Simulation summary

Within rev-vdW-DF2, the band of the Si-H stretch of SiH bonded to three Si (2 modes per cell) at the reacting site after the step O-H* + MoO2Cl2 → O-MoO2Cl* + HCl on Si(100)-2×1 saturated with one OH and one H per dimer (OH groups aligned on one side of the row) (in-plane cell area of 1.2 nm²) (remark: the product may have lower forms) is found to have a harmonic wavenumber (intensity-weighted mean) of 2102 cm-1.
Within rev-vdW-DF2, the reaction Ta(N(CH3)2)3N* → Ta(N(CH3)2)2N* + N(CH3)2* on N-terminated ε-TaN(10-11) is found to have a Ta-N distance in the transition state (breaking bond) of 3.06 Å, a magnitude of the transition state's imaginary frequency (rigid slab) of 72 cm-1, a net Bader charge on the adsorbate in the transition state of -0.75 e and a zero-point correction to the forward barrier of 0.03 eV.
an unsupported 8-cation-layer Hf0.5Zr0.5O2 (-101) slab cleaved from the monoclinic P21/c phase (Hf and Zr occupying alternate planes, 2×1 surface unit cell, adsorbate-free) was studied in one-shot HSE06 on r2SCAN+rVV10 orbitals and geometries (remark: not checked against measurements; the k-mesh can miss a band edge), where its electron affinity (from the bulk band edge, mean of both faces) equals 1.99 eV.
Within r2SCAN+rVV10, SiMe3(NMe2) adsorbed on β-Si3N4(0001) with 6.0 F and 6.0 NH per nm² (adsorbed without dissociation, 0.67/nm²) is found to have a shortest nonbonded distance from adsorbate H to surface F of 2.36 Å, a largest change in Si-N bond length on adsorption of 0.012 Å and a largest change in C-N bond length on adsorption of 0.010 Å.
Within ωB97M-V//r2SCAN+rVV10, the reaction O-H* + HfCp2Me2 → O-Hf(C5H5)2Me* + CH4 (HfCp2Me2 = bis(cyclopentadienyl)dimethylhafnium) on a-TiO2 with an OH site density of 4.1 sites/nm² (A = 1.46 nm² per cell) (remark: not checked against measurements; one patch of a glass that a learned potential made) is found to have a reaction energy (from the separated reactants to the adsorbed products) of -3.15 eV, a reaction energy (from the separated reactants to the separated products) of -2.85 eV and a desorption energy of the gaseous product of 0.29 eV.
a free-standing (100) film of 6 cation layers cut from monoclinic (P21/c) HfO2 (at +1.5% biaxial strain, bare) was studied in one-shot HSE06 on r2SCAN+rVV10 orbitals and geometries (remark: not checked against measurements; the k-mesh can miss a band edge), where its ionisation energy (mean of both faces) equals 8.30 eV, its electron affinity (mean of both faces) equals 3.00 eV and its calculated band gap (counting any surface states) equals 5.29 eV.
Within transition-state theory on rev-vdW-DF2//r2SCAN+rVV10, the reaction Ru(EtCp)(NC4H4) → C11H12NRu* + H* (by C-H scission; Ru(EtCp)(NC4H4) = (ethylcyclopentadienyl)(pyrrolyl)ruthenium) on amorphous MoO3 with an OH density of 4.1 nm⁻², as a model of native Mo oxide (lateral cell area 1.46 nm², under 10 Pa of gas) (remark: this method missed its lab check on sticking probabilities; an upper limit; from a constrained structure, not a true saddle; its electronic state is in doubt; one patch of a glass that a learned potential made; with estimated vibrations) is found to have a log10 of the rate constant of the reaction from the adsorbed state in s⁻¹ (250 °C) of -14.4.
Within harmonic transition-state theory on optB88-vdW//rev-vdW-DF2, the reaction Mo(Cp)* → Mo* + (Cp)* on Si-terminated tetragonal MoSi2(112) (remark: the same calculation in rev-vdW-DF2 missed its lab check on barriers; the surface itself rearranges; a much lower path may exist) is found to have a log10 of the backward rate constant in s⁻¹ (300 °C, per site at unit coverages) of 8.9.
Within dielectric-dependent range-separated hybrid r2SCAN, an adatom of Sn on free-standing monolayer h-BN is found to have a most stable charge with Fermi level in mid gap of 0.00 e, a highest stable charge of 1 e and a lowest stable charge of -1 e.
Within PBEsol, Ba:ZrO2 in the antipolar Pbca phase, 3.12 cation% Ba, with compensating V_O on 1.56% of O sites (Zr31BaO63 SQS supercell, one configuration, matched to the polar phase's (001) plane at -3% biaxial strain, own lowest-energy orientation) (remark: not checked against measurements) is found to have a shortest edge of the pseudocubic cell of 4.901 Å, a middle edge of the pseudocubic cell of 5.118 Å and a longest edge of the pseudocubic cell of 5.316 Å.
the GeBrI + Br channel of gas-phase GeBr2I dissociation was studied in B2GP-PLYP-D3(BJ)//ωB97X-D3(BJ) (remark: not checked against measurements), where its bond dissociation energy at 0 K equals 1.60 eV.
Within PBEsol ΔSCF on r2SCAN+rVV10 geometries, a Cl atom (bonded to Si; one of 3 alike) of gaseous trichloro(methyl)silane (SiMeCl3) (molecule in isolation) is found to have a core-level Cl 2p3/2 binding energy (from the vacuum level, calibrated to one measured line) of 206.26 eV and a core-level Cl 2p3/2 binding-energy shift (relative to Cl bonded to H in gaseous HCl) of -1.13 eV.
polar orthorhombic (Pca21) HfO2 with Si on 6.25% of the cation sites ((001) film at -3% biaxial strain, one quasi-random Hf30Si2O64 cell, single domain, axis 1 the long one and 3 along the polarization as counted from fluorite) was studied in r2SCAN (remark: not checked against measurements; functionals disagree widely), where its piezoelectric constant e33 equals 0.26 C/m².
the reaction Ir(Cp)* + H* → Ir* + CpH* on Ir(211) was studied in harmonic transition-state theory on r2SCAN+rVV10//rev-vdW-DF2 (remark: the same calculation in rev-vdW-DF2 missed its lab check on barriers; the saddle is mainly another motion than the bond's breaking), where its log10 of the forward rate constant in s⁻¹ (200 °C, per site at unit coverages) equals -5.6, its log10 of the forward rate constant in s⁻¹ (300 °C, per site at unit coverages) equals -2.5, its log10 of the forward rate constant in s⁻¹ (400 °C, per site at unit coverages) equals -0.3 and its log10 of the backward rate constant in s⁻¹ (300 °C, per site at unit coverages) equals 1.7.
Ge-substituted Pca2₁ ZrO2, 6.25% of cation sites ((001) film, in-plane biaxial strain -2%, a single quasi-random Zr30Ge2O64 configuration) was studied in PBEsol (remark: not checked against measurements), where its lattice constant a equals 5.173 Å, its lattice constant b equals 4.932 Å and its lattice constant c equals 5.125 Å.
An O atom (bonded to C, and to 2 Mo of the surface) of intact adsorbed CO on clean Mo(110) surface (surface concentration Γ = 0.89 nm⁻²) was studied in RPBE ΔSCF on r2SCAN+rVV10 geometries (remark: not checked against measurements), where its core-level O 1s binding-energy shift (relative to O bonded to C in gaseous CO, after adding the adsorbate-free surface's work function) equals -6.45 eV.